With DFT (r2SCAN), we obtain for a defect pair of As on the Si site and Ge on the Si site in 4H-silicon carbide (P6$_3$mc) a binding energy (positive if they attract) (As_Si(+1) + Ge_Si(0) → As_Si–Ge_Si(+1)) of 0.00 eV. Calculations on the (100) surface of V6GeSb (Pm-3) (ending in half a plane of V over V2Ge and, on the other side, ending in half a plane of V over V2Sb) with DFT (r2SCAN) yield a mean surface energy of 2.29 J/m² and a mean tensile surface stress averaged over directions of 2.8 N/m. Calculations on the H interstitial in magnesium orthoborate (Pnnm) with DD-RSH-CAM yield a transition level above valence band (+1/-1) of 6.34 eV and a transition level below conduction band (+1/-1) of 3.36 eV. With r2SCAN+rVV10 with HSE06 band edges, we obtain for the Se vacancy in La$_3$CuSiSe$_7$ (P6$_3$) (Wyckoff position 6c at (0.11, 0.58, 0.73), growth conditions giving the defect its lowest formation energy) (remark: further charges may be stable) a formation energy with Fermi level in mid gap of 1.56 eV. Calculations on an O self-interstitial in spinel zinc gallate (Fd$\bar{3}$m) with r2SCAN with HSE06 band edges yield a unpaired electrons (charge +3) of 1, a unpaired electrons (charge +2) of 0.00, a unpaired electrons (charge +1) of 1, a unpaired electrons (charge 0) of 0.00, a unpaired electrons (charge -1) of 1 and a unpaired electrons (charge -2) of 0.00. Calculations on the Al$_8$O$_5$(BO$_4$)(BO$_3$)$_3$(101) surface (C2/m) (terminated by 2 O, with O, half a plane of Al$_2$O$_2$B$_4$, Al and 2 O beneath, from the bulk band edges) with DFT (r2SCAN) yield an ionization energy of 8.1 eV. Calculations on F on the O site in KNaLaNbO$_5$ (P4/nmm) (8j site at (0.02, 0.02, 0.68)) with r2SCAN with HSE06 band edges (remark: further charges may be stable) yield an emission width at 300 K (hole capture at charge 0) of 0.75 eV. With DFT (r2SCAN), we obtain for the (100) surface of Ba3Zn5In2O11 (F-43m) (ending in half a plane of Zn over Ba) a surface energy of 1.4 J/m². Calculations on Fe on the vanadium site in tetragonal zircon bismuth vanadate with r2SCAN with HSE06 band edges (remark: further charges may be stable) yield a unpaired electrons (charge +2) of 1, a unpaired electrons (charge +1) of 2, a unpaired electrons (charge -2) of 5 and a unpaired electrons (charge -3) of 4. With r2SCAN+U+rVV10, we obtain for CoPO$_3$F·3H$_2$O (P$\bar{1}$) a formation energy of -1.6 eV per atom. Calculations on the Ti$_4$CO(100) surface (I4$_1$md) (Ti-terminated, with Ti$_2$CO beneath) with DFT (r2SCAN) yield a tensile surface stress averaged over directions of 1.0 N/m. With DFT (r2SCAN), we obtain for the V$_2$GaC MAX phase(10$\bar{1}$0) surface (V$_2$Ga-terminated, with 2 C beneath) a tensile surface stress averaged over directions of 1.6 N/m.